Computed values

PET-OMAD-S (machine-learned potential) run on AuLiS (Cmcm, No. 63) finished: minimum optical phonon frequency ω_min at the Γ point (imaginary modes negative) = 40.64 cm-1
PET-MAD-S 1.6 (machine-learned potential) run on In3GaAlSb5 (Imm2) finished: minimum optical phonon frequency ω_min at the Γ point (imaginary modes negative) = 37.50 cm-1
MACE-MPA-0 (machine-learned potential) run on Fe4Pd3 (I4/mmm, No. 139) finished: minimum optical phonon frequency ω_min at the Γ point (imaginary modes negative) = 66.45 cm-1
PET-MAD-S 1.6 (machine-learned potential) run on K3CuS2 (I4_1/amd, No. 141) finished: minimum optical phonon frequency ω_min at the Γ point (imaginary modes negative) = -28.05 cm-1